Simulation summary

- Br7 Se1 V3 [Cm]: r2SCAN+U+rVV10 d_interlayer (bulk) 6.07 Å, shortest interlayer contact 3.79 Å
- beta-Si₃N₄, B substitutional on Si: DFT-HSE06 net magnetic moment of the defect with charge 0 1 μ_B, net magnetic moment of the defect with charge -1 0 μ_B